Computed values

With PBE+D3(BJ), we obtain for an ultrathin sheet of Sb₂Se₂Te (space group R3m) (2 layers) (remark: doubtful) an electron affinity of 4.22 eV. Calculations on a sheet of CaBiS2F (space group P4/nmm) (1 layer) with PBEsol+D3(BJ) yield a hole mass (harmonic mean over directions) of 0.083 m_e. With r²SCAN, we obtain for the (001) facet of delta-titanium mononitride (6.3 Å film) a work function of 2.77 eV. Measurements on TiN (Fm-3m) find a work function of 3.74 eV (approximate value). With LDA, we obtain for the (001) facet of Al₄Ni (space group I4/m) (9.7 Å film) (remark: doubtful: it includes the strain energy of another functional's geometry) a surface energy of 1.08 J/m². With PBEsol, we obtain for the (001) facet of CoIrSi₂ (space group P2₁) (9.2 Å film) a surface energy of 1.82 J/m². Calculations on the (112̄0) facet of GeSe₂Sn (space group R3m) (4.1 Å film) with optB88-vdW yield an electron affinity of 3.99 eV. Calculations on 3R-tungsten disulphide with PBEsol yield a mean electron effective mass of 0.54 electron masses. With LDA, we obtain for Hf3SSe3Te2 (space group Cm) a density of states within about 0.2 eV of the Fermi level of 0.176 states/eV per atom. With PET-OMAD-S (machine-learned potential), we obtain for the (0001) facet of Mo₂Nb (space group P3̄m1) (11.2 Å film) a surface energy of 3.22 J/m². With PBE, we obtain for the (111) facet of alpha-germanium (19.7 Å film, hydrogen-capped) (remark: doubtful: the gap is so narrow that the bands may be crossed or inverted) a calculated smallest direct gap of 0.109 eV. Calculations on the (001) facet of tetragonal scheelite bismuth orthovanadate (space group I4₁/a) (11.6 Å film) with PBE yield a calculated smallest direct gap of 2.161 eV. Calculations on an ultrathin sheet of zinc thioaluminate (space group R3m) (1 layer) with PBE+D3(BJ) yield a cleavage energy of 0.77 J/m².